Computed values

Crystal & System & Theory & Remark & Result \\
\hline
conversion of adsorbed CCHCHCHC and adsorbed oxygen into adsorbed CCHCCHC and adsorbed OH on Ru(0001) & - & harmonic transition-state theory on optB88-vdW//rev-vdW-DF2 & the same calculation in rev-vdW-DF2 missed its lab check on barriers; the barrier may be too low, as DFT didn't follow the whole path & log10 of the site-normalized forward rate constant in s⁻¹ at unit coverages, 200 °C -12.7; log10 of the site-normalized forward rate constant in s⁻¹ at unit coverages, 300 °C -8.1; log10 of the site-normalized forward rate constant in s⁻¹ at unit coverages, 400 °C -5.0; log₁₀(k_−1/s⁻¹), reverse step, per site with θ = 1 for each reacting adsorbate, T = 300 °C 2.9 \\
H abstraction from adsorbed cyclo[C(CH2)CHCHCHCH] giving adsorbed cyclo[C(CH)CHCHCHCH] and adsorbed H on Ni-terminated δ-Ni2Si(100) (b < a < c setting) & - & harmonic transition-state theory on optB88-vdW//rev-vdW-DF2 & the same calculation in rev-vdW-DF2 missed its lab check on barriers & log10(kf/s⁻¹) at 200 °C 0.8; log10(kf/s⁻¹) at 300 °C 3.0; log10(kf/s⁻¹) at 400 °C 4.5; log₁₀(k_−1/s⁻¹), reverse step, per site with θ = 1 for each reacting adsorbate, T = 300 °C 8.4; log10 of the probability of reaction per surface impingement from the gas at 300 °C 0.0 \\
reaction Mo(cyclo[C(CH2)CHCHCHCHCH])(PhMe)* → Mo(PhMe)* + cyclo[C(CH2)CHCHCHCHCH]* on Mo(110) & - & harmonic transition-state theory on rev-vdW-DF2 & this method missed its lab check on barriers; the saddle has no imaginary mode on a rigid slab; the barrier may be far too high, as the path may not begin at the reactant's lowest pose & log10(kf/s⁻¹) at 200 °C -2.3; log10(kf/s⁻¹) at 300 °C 0.5; log10(kf/s⁻¹) at 400 °C 2.5; log₁₀(k_−1/s⁻¹), reverse step, per site with θ = 1 for each reacting adsorbate, T = 300 °C -4.4 \\
loss of one H atom from adsorbed SiHBr3 to the W(110) surface, leaving SiBr3* and H* & - & harmonic transition-state theory on rev-vdW-DF2 & this method missed its lab check on barriers; it probably has a faster way to split; the saddle is mainly another motion than the bond's breaking & log10(kf/s⁻¹) at 200 °C 10.0; log10(kf/s⁻¹) at 300 °C 10.4; log10(kf/s⁻¹) at 400 °C 10.6; log₁₀(k_−1/s⁻¹), reverse step, per site with θ = 1 for each reacting adsorbate, T = 300 °C -8.5; log10 of the probability of reaction per surface impingement from the gas at 300 °C 0.0 \\
the reaction SiHN(C(CH3)(NCH3))(CH3)* → Me-amd* + SiH* on Sc/Si-terminated ScSi(010) (axes c < a < b) & Me-amd: N,N'-dimethylacetamidinate & harmonic transition-state theory on RPBE//rev-vdW-DF2 & the program warned about an electronic state & log10(kf/s⁻¹) at 200 °C 12.8; log10(kf/s⁻¹) at 300 °C 12.8; log10(kf/s⁻¹) at 400 °C 12.8; log₁₀(k_−1/s⁻¹), reverse step, per site with θ = 1 for each reacting adsorbate, T = 300 °C -0.2 \\
the reaction CH3NH2* → CH3* + NH2* on Si-terminated MnP-type RhSi(011) (axes b < a < c) & - & harmonic transition-state theory on optB88-vdW//rev-vdW-DF2 & the same calculation in rev-vdW-DF2 missed its lab check on barriers & log10(kf/s⁻¹) at 200 °C -4.0; log10(kf/s⁻¹) at 300 °C -0.9; log10(kf/s⁻¹) at 400 °C 1.2; log₁₀(k_−1/s⁻¹), reverse step, per site with θ = 1 for each reacting adsorbate, T = 300 °C -9.7; log10 of the probability of reaction per surface impingement from the gas at 300 °C -5.7 \\
cyclo[CH2CH2CH2CH2CH2CH2]* + * → cyclo[CH2CH2CH2CH2CH2CH]* + H* over Cu(111) & - & harmonic transition-state theory on RPBE//rev-vdW-DF2 & the reactant is unbound in this method, so this means little & log10(kf/s⁻¹) at 200 °C -4.9; log10(kf/s⁻¹) at 300 °C -1.9; log10(kf/s⁻¹) at 400 °C 0.2 \\
reaction Ni(EtCp)2* → Ni(cyclo[C(CHCH3)CHCHCHCH])(EtCp)* + H* on Si-terminated NiSi2(111) & - & harmonic transition-state theory on optB88-vdW//rev-vdW-DF2 & the same calculation in rev-vdW-DF2 missed its lab check on barriers & log10(kf/s⁻¹) at 200 °C 8.1; log10(kf/s⁻¹) at 300 °C 9.0; log10(kf/s⁻¹) at 400 °C 9.7; log₁₀(k_−1/s⁻¹), reverse step, per site with θ = 1 for each reacting adsorbate, T = 300 °C 5.3; log10 of the probability of reaction per surface impingement from the gas at 300 °C 0.0 \\